With PBEsol-1/2 on O 2p, we obtain for α-Bi2O2(SeO3) (Aem2) (shells: O 2p) a PBEsol-1/2 lowest direct bandgap relative to the fundamental bandgap (O 2p corrected) of 0.00 eV.